Simulation summary

Si<sub>0.75</sub>Ge<sub>0.25</sub>(001)/SiO<sub>2</sub> interface with Si<sub>0.75</sub>Ge<sub>0.25</sub> pseudomorphically strained to Si, Si dangling bond (backed by two Si and one Ge, a centre of the Pb family) with As in place of the Si near the interface, depth in Si<sub>0.75</sub>Ge<sub>0.25</sub> = 0.9 Å, relative to interface 1 | DFT-HSE06 (remark: one site in one model; shallow levels aren't counted) | stable charge state across the Si<sub>0.75</sub>Ge<sub>0.25</sub> band gap: 0.00 e
O vacancy with added H and F near the interface of HfO2/SiO2 on Si0.75Ge0.25(001) strained to Si, a-SiO<sub>2</sub> region, distance d = 0.1 Å from interface 1, SiO<sub>2</sub> on the top Si<sub>0.75</sub>Ge<sub>0.25</sub>(001) face | DFT-r2SCAN (remark: one site in one model; shallow levels aren't counted) | stable charge state across the Si<sub>0.75</sub>Ge<sub>0.25</sub> band gap: 0.00 e